{"compound": "HgNa2GeO4", "space_group": "C2/c, #15", "method": "r²SCAN", "magnetic moment [μB/atom]": 0.00}
{"compound": "Cu3O4", "space_group": "Cmmm, #65", "method": "r2SCAN+U+rVV10", "magnetic moment [μB/atom]": 0.14}